Cl12 Cs4 Pb3 Sn1 (space group No. 229) | PBE+D3(BJ) (remark: doubtful: it includes the strain energy of another functional's geometry) | mixing enthalpy with respect to Pm3̄m CsPbCl₃ and Pm3̄m CsSnCl₃ 0.827 meV atom⁻¹